Simulation summary

crystal  symmetry  case  functional  remark  result
α-Al2O3  R-3c  Ga on Al's site next to Y on Al's site, charge 0, atom: Y with 6 O at 2.07 to 2.28 Å, part of the defect  r2SCAN ΔSCF  such values missed their lab check, which had only other elements  ΔE_B(Y 3d) relative to Y_Al (q = 0) -0.01 eV; Y 3d BE shift due to initial-state effects, relative to the Y-on-Al defect at q = 0 -0.02 eV; final-state contribution to the Y 3d core-level shift relative to Y on the Al site in charge state 0 0.01 eV
baddeleyite (ZrO2)  -  Nb–Y complex (NbZr–YZr), charge 0, atom: Y with 7 O at 2.16 to 2.33 Å, part of the defect  HSE06 ΔSCF on r2SCAN geometries  such values missed their lab check, which had only other elements  ΔE_B(Y 3d) relative to Y_Zr (q = -1) 0.29 eV
ordered Hf0.5Zr0.5O2  #7  C–Y complex (CO–YZr), polar orthorhombic phase, Hf and Zr in alternate (001) planes, charge +1, on the O site with 2 Zr at 2.04 to 2.16 Å and 1 Hf at 2.13 Å, atom: Y with 7 O at 2.20 to 2.84 Å and 1 C at 2.60 Å, part of the defect  r2SCAN ΔSCF  such values missed their lab check, which had only other elements  ΔE_B(Y 3d) relative to Y_Hf (q = -1) 0.80 eV; Y 3d BE shift due to initial-state effects, relative to the Y-on-Hf defect at q = -1 0.98 eV; final-state contribution to the Y 3d core-level shift relative to Y on the Hf site in charge state -1 -0.18 eV